{"compound": "In2Mg3O12Si3", "space_group": "P2_1/c", "method": "r²SCAN", "density [g/cm³]": 4.18, "formation energy with respect to competing phases [meV atom⁻¹]": 23, "crystal binding energy relative to isolated atoms [eV/atom]": 5.65}